Calculated properties

Q: What does PBEsol give for trigonal FrKNaAuTe2 (P3m1)?
A: The formation energy is -0.71 eV/atom.

Q: What does MACE-MPA-0 (machine-learned potential) give for tetragonal UFe4Al8 (I4/mmm)?
A: The formation energy is -0.32 eV/atom.